Within PET-OMat-S (machine-learned potential), B5AlP5As in No. 156 (-1.5% uniaxial strain along [11-20]) is found to have a total energy per atom referenced to zero strain of 2.524 meV atom⁻¹ and a longitudinal stress in uniaxial tension (+) or compression (−) of -4.020 GPa.
Within MACE-MPA-0 (machine-learned potential), Ga3Fe4Ge in No. 146 is found to have an average volume per atom of 13.3 Å^3/atom.
Al3Cu2Ir2 in No. 107 was studied in optB88-vdW (remark: doubtful: it includes the strain energy of another functional's geometry), where its formation energy from the elements equals -0.52 eV/atom.
In2ZnSe4 in No. 111 was studied in PET-OMat-S (machine-learned potential), where its K_0 equals 34 GPa.